Computed values

r2SCAN predicts that orthorhombic Zr4Zn2InGa (space group Cmmm, No. 65) (remark: doubtful: it includes the strain energy of another functional's geometry) has an E_mix (ref. Zr2ZnIn and Zr2ZnGa, both I4/mmm) of 10.41 meV per atom.